First-principles data

[a calculation of effective masses (r2SCAN on HSE06's structure, without spin-orbit coupling)] SrGa₄O₇ (strontium gallium oxide) [C2/c] (remark: or more): largest principal effective mass of holes = 50 m_e